Calculated properties

Task: estimate the DFT (PBEsol) result for the band of the antisymmetric C-H stretch of CH3 bonded to N (the higher in wavenumber of 2 such; 7 modes per cell) at the reacting site after the step Hf(NMe2)4 → Hf(NMe2)3* + NMe2* on bare (0001)-oriented Ru (1.0 nm² surface cell) (remark: not checked against measurements; the product may have lower forms).
Answer: infrared band strength per cell for out-of-plane polarisation 41 km/mol

Q: What does rev-vdW-DF2 give for a (01-12)-oriented surface of Ni2Al3 (P-3m1, no. 164) (axes: 4.0 × 4.0 × 4.9 Å) (remark: not checked against measurements)?
A: The work function Φ is 4.83 eV.

Q: What does rev-vdW-DF2//r2SCAN+rVV10 give for the reaction Hacac → C5H7O2* + H* (by C-H scission, with the H going to the surface's N; Hacac = acetylacetone (enol)) on bare TiN(100) surface (surface cell area 1.16 nm²) (remark: not checked against measurements)?
A: The ΔE, separated reactants → adsorbed products is -0.89 eV.

Task: estimate the r2SCAN+SOC + Boltzmann transport with a constant mean free path result for Mg3Au (P-3c1, no. 165) (crystal structure from r2SCAN) (remark: the same calculation in r2SCAN missed its lab check; a component's sign depends on the scattering that is assumed).
Answer: normal Hall coefficient at 295 K (low field along a, negative for n-type conduction) 1.08 ×10⁻¹⁰ m³/C, low-field ordinary RH (295 K, H ∥ c) 2.09 ×10⁻¹⁰ m³/C and 295 K ordinary Hall coeff. (low field, avg. over directions, − for electrons, + for holes) 1.42 ×10⁻¹⁰ m³/C

Q: What does DFT (PBEsol) give for the band of the torsion of SiH bonded to Si (mixed with the bend of H bonded to two Si; one mode per cell) at the reacting site after the step SiH2CH3* → SiH* + CH4(g) (at two bonded surface atoms (Si-SiH2CH3 and Si-H)) on otherwise hydrogen-covered silicon (110) face (1.3 nm² surface cell) (remark: not checked against measurements; the product may have lower forms; rough, from few k-points)?
A: The IR intensity per cell summed over both in-plane directions is 16 km/mol.

Q: What does ωB97M-V/SMD//B3LYP-D4 give for the second intermediate in the aqueous cleavage of the Si-N bond of Si(NHSiH3)F2-NHSiH3 (a cluster model of silicon nitride) by acid hydrolysis with H3O⁺ (3 further explicit waters, etchant at 1 mol/L, associative path; at this point: adduct)?
A: The Wiberg bond index (WBI) for the Si-N bond to the departing group is 0.51, the IAO charge on the central Si atom is 1.90 e, the intrinsic atomic orbital (IAO) charge of the departing nitrogen is -0.95 e and the Wiberg bond index of the newly formed Si–O bond is 0.68.

Task: estimate the HSE06 hybrid DFT result for dual cation-doped m-HfO2 (P21/c) with Gd on 6.25% and Ti on 3.12% of cation sites and charge-compensating vacancies on 1.56% of O sites (no applied stress, one SQS realization with cell contents Hf29Gd2TiO63) (remark: not checked against measurements; 4f levels left out).
Answer: computed band gap Eg (counting any defect levels) 4.39 eV

Q: What does DFT-LDA give for monoclinic (P21/c) Hf0.5Zr0.5O2 with Ti on 3.12% of the cation sites (stress-free, one quasi-random Zr16Hf15TiO64 cell) (remark: not checked against measurements)?
A: The E − E_Pca2_1 is -45.9 meV per formula unit.

Q: What does r2SCAN with semicore states give for the 108 O atoms in amorphous In2O3 (a-In2O3) (no defects, quench #4) (remark: such values missed their lab check; a learned potential made the glass)?
A: The mean abs(C_Q) of O-17 over all sites is 2.92 MHz, the average magnitude of C_Q(¹⁷O) for the 32 O atoms bonded to 3 metals is 4.48 MHz and the average magnitude of C_Q(¹⁷O) for the 75 O atoms bonded to 4 metals is 2.27 MHz.

Q: What does RPBE on r2SCAN+rVV10 geometries give for a single Sc atom on freestanding graphene with a four-atom vacancy (one C atom and its three neighbours missing) (remark: not checked against measurements; a trap on the path costs more to leave; leaving the opening costs more)?
A: The through-plane migration barrier across the sheet from the landing site is 0.18 eV.

Q: What does r2SCAN meta-GGA give for a Ga atom (bonded to 5 O; to 6 O without the defect; 2.93 Å from the defect) at interstitial H (charge +1; as a hydroxyl; nearest metals In at 2.4 Å, In at 2.6 Å, Ga at 2.9 Å, In at 3.0 Å and Ga at 3.1 Å) in amorphous InGaZnO4 (a-InGaZnO4) (remark: not checked against measurements; a learned potential made the glass; without the cell's charged background, about 0.2 eV higher per unit of positive charge; with the core hole its sign may differ)?
A: The initial-state chemical shift of the Ga 1s binding energy from its mean in the defect-free film is 0.10 eV and the initial-state contribution to the Ga 1s binding energy shift, referenced to the same atom with no defect present is 0.36 eV.

Task: estimate the optB88-vdW//rev-vdW-DF2 result for the reaction Al(C2H5)2(dmap)* → Al(C2H5)2* + dmap* on Al/Ni-terminated NiAl(110) (dmap: 1-dimethylamino-2-propoxide) (remark: the same calculation in rev-vdW-DF2 missed its lab check).
Answer: forward activation barrier from the adsorbed reactant 0.83 eV and TS energy vs. gas-phase reactant -1.03 eV

Task: estimate the r2SCAN on r2SCAN+rVV10 geometries result for a surface O atom (bonded to 3 Zr; 2.5 Å below the surface's top heavy atom; one of 3 alike) of clean monoclinic ZrO2(-111) surface.
Answer: Bader charge on O in the ground state -1.29 e and Bader charge on O in the core-hole state, including the charge of the hole -0.81 e

Q: What does r2SCAN+rVV10 give for initially bare monoclinic HfO2(-111), after replacing 1.5 O per nm² by 2 Br each (1.31 nm² cell) (remark: from a provisional projection)?
A: The mean Br-Hf ICOHP for added bromine bonded to 2 Hf is -2.76 eV and the mean ICOBI per Br–Hf bond, added Br with 2 Hf neighbors is 0.47.

Task: estimate the HSE06 ΔSCF on r2SCAN+rVV10 geometries result for a surface Al atom (bonded to F and 4 O, and to Br of the adsorbate; 1.8 Å below the adsorbate-free surface's top heavy atom) beside intact adsorbed HBr on amorphous Al2O3 surface at a coverage of 7.2 F atoms per nm² (at a coverage of 0.90/nm²) (remark: its lab check passed, but had no case like this; one small patch, and a learned potential made the glass; the surface is metastable, as it has a lower form; a bond of the surface opens).
Answer: Al 2p3/2 relative binding energy (substrate line set to zero) 0.65 eV

Q: What does rev-vdW-DF2//r2SCAN+rVV10 give for the reaction BuNH2 → C4H10N* + H* (by N-H scission; BuNH2 = butylamine) on bare (110) face of molybdenum (surface cell area 1.12 nm²) (remark: r2SCAN+rVV10 missed its lab check on barriers)?
A: The activation barrier relative to the adsorbed state is 0.79 eV and the transition-state energy relative to the separated reactants is -0.72 eV.